Ba3NiRu2Ir3Sb4As2 (space group No. 5) by r²SCAN+rVV10 (remark: doubtful: it includes the strain energy of another functional's geometry) -> mixing energy relative to Ba3NiRu2Ir3As6 and Ba3NiRu2Ir3Sb6 in the F222 structure 9.761 meV atom⁻¹